DFT results

Within transition-state theory on r2SCAN+rVV10 (no better than guessing on published processes), the initial uptake of MoCl5 with no inhibitor on bare Mo(110) versus AlN(0001), with NH2 on three in four of the top Al atoms and NH3 on the rest (precursor at 10 Pa) (remark: this method missed its lab check on sticking probabilities; first steps on ideal surfaces, not a film's selectivity; this approach missed its lab check on selectivity; uptake on AlN may be too low; uptake on Mo(110) may be too high) is found to have an orders of magnitude by which uptake on Mo(110) is faster than on AlN at 250 °C of 3.2, an orders of magnitude by which uptake on Mo(110) is faster than on AlN at 400 °C of 3.6 and an orders of magnitude by which uptake on Mo(110) is faster than on AlN at 550 °C of 3.8.
the gas-phase dissociative ionization e⁻ + NEtMe → NEt⁺ (rearranged) + CH3 + 2 e⁻ (parent molecule: ethylmethylaminyl radical) was studied in PBE0-D3(BJ)//ωB97X-D3(BJ) (remark: not checked against measurements), where its 0 K thermochemical limit for the reaction equals 10.00 eV.
Within ωB97M-V//ωB97X-D3(BJ), the gas-phase dissociation GeHMe2Cl → GeHMeCl + CH3 (remark: not checked against measurements) is found to have a bond dissociation energy at 0 K of 3.40 eV.
Ru(dmbd)(CO)2 adsorbed on Ru(10-11) (dmbd: 2,3-dimethylbutadiene) was studied in r2SCAN+rVV10//rev-vdW-DF2 (remark: the same calculation in rev-vdW-DF2 missed its lab check), where its formation energy referenced to solid Ru and gas-phase CH₄, H₂O and H₂ equals 6.18 eV.
Within LDA on r2SCAN+rVV10 geometries, an unsupported 8-cation-layer Hf₀.₅Zr₀.₅O₂ (100) slab cleaved from the tetragonal P42/nmc phase (indices defined for lattice constants 3.6, 3.6, 5.2 Å, hafnium and zirconium occupying alternate planes, nothing adsorbed) (remark: not checked against measurements) is found to have a ΔE_bulk of the parent phase relative to the m-phase (P21/c) of 84.5 meV per cation.
Within HSE06 on r2SCAN+rVV10 geometries, lanthanum-doped GaN, hexagonal BN-like polymorph with planarity enforced, 8.33% cation-site doping (zero stress, one Ga₄₄La₄N₄₈ special quasirandom structure (SQS)) (remark: not checked against measurements) is found to have a total energy difference with respect to the wurtzite phase of 434.6 meV per formula unit.
Within DFT-PBEsol, polar orthorhombic (Pca21) HfO2 with La on 6.25% of the cation sites and Ta on 6.25% of the cation sites (stress-free, one quasi-random Hf28La2Ta2O64 cell, uniform polarization reversal with oxygen crossing the cation planes, through Pbcm) (remark: the same calculation in r2SCAN+rVV10 missed its lab check; real films switch at far lower fields) is found to have an intrinsic switching field from the maximum slope of the energy path, forward of 18.3 MV/cm and an ideal coercive field from the steepest point of the switching energy profile, backward of 17.5 MV/cm.
Within HSE06 on r2SCAN geometries, Ti interstitial at the interstitial-type Frank partial dislocation in Si in Fd3̄m (Burgers vector 1/3⟨111⟩, line along ⟨110⟩, fault plane (111), core structure: 5/7 ring, with every atom fourfold, one defect per 15.4 Å of line) (remark: the same calculation in r2SCAN missed its lab check) is found to have a defect–dislocation binding energy for q = +1, positive for attraction of 0.55 eV and a defect–dislocation binding energy for q = 0, positive for attraction of 0.96 eV.
Within RPBE//rev-vdW-DF2, the elementary step CH₃C(CH₃)N* + * → CH₃C(CH₂)N* + H* on Mo(321) (remark: not checked against measurements) is found to have a reaction energy at infinite separation of the adsorbed species of -0.50 eV.
fcc Cu(110) dosed at random with O to 8.3 atoms/nm² and then annealed (configurational average (2 samples), supercell area A = 108 Å²) was studied in r2SCAN + Boltzmann transport (remark: this method missed its lab check), where its surface diffuseness 1 − p (0 = fully specular) equals 0.423, its direction-averaged (ρ − ρ_bulk)·d per surface of a thick film equals 5.57 μΩ cm nm, its thickness-normalized surface resistivity contribution, Δρ·t per surface, thick film, [11̄0] current direction equals 5.07 μΩ cm nm and its thickness-normalized surface resistivity contribution, Δρ·t per surface, thick film, [001] current direction equals 6.08 μΩ cm nm.
Within PBE0-D3(BJ), the gas-phase reaction GaH2(NEtMe) → GaH2 + NEtMe is found to have a d(Ga-N) to the leaving ligand in the reactant of 1.811 angstrom, a cumulative Wiberg-Mayer bond order of the leaving ligand to the remaining fragment of 1.08, a relaxed force constant of the bond that breaks of 374 N/m, a q_Bader(leaving ligand) in the reactant of -0.52 e and an electronic dissociation energy to unrelaxed fragments of 348 kJ mol⁻¹.
Within CCSD(T)//ωB97X-D3(BJ), the gas-phase dissociative ionization e⁻ + RuEt(CO)2 → RuEt(CO) + CO⁺ + 2 e⁻ (remark: not checked against measurements) is found to have a 0 K thermochemical limit for the reaction of 15.82 eV.
Within r2SCAN-D4//ωB97X-D3(BJ), gaseous SnMe(OMe) (name: methoxo(methyl)tin) (remark: not checked against measurements) is found to have a vertical ionization potential of 8.17 eV, an adiabatic ionization potential of 7.89 eV, a vertical EA of 0.62 eV, an adiabatic electron affinity EA_ad of 0.78 eV and a vertical photodetachment energy of the anion of 0.96 eV.
Within one-shot HSE06 on r2SCAN+rVV10 orbitals and geometries, an unsupported 6-cation-layer ZrO₂ (101) slab cleaved from the tetragonal P42/nmc phase (indexed on a 3.6 × 3.6 × 5.2 Å cell, bare, doped with 1 Ge for Zr per 45 Å² cell, dopants in the outermost cation layer) (remark: the same calculation in r2SCAN+rVV10 missed its lab check) is found to have a segregation energy from the film's middle (negative if favorable) of 0.011 eV per Ge.
the formation of the Ru(OAc)₂⁺/OAc⁻ ion pair in electron collisions with free Ru(OAc)₃ molecules was studied in B2GP-PLYP-D3(BJ)//ωB97X-D3(BJ) (remark: not checked against measurements), where its 0 K thermochemical limit for the reaction equals 7.97 eV.
A N–Ge defect pair (N_O–Ge_Zr) in monoclinic ZrO₂ (charge +3, at a 3-fold site of O, C1 symmetry, local vibrational mode: the only one) was studied in RPBE at r2SCAN's lattice (remark: its lab check passed, but had no case like this), where its harmonic wavenumber equals 970 cm^-1.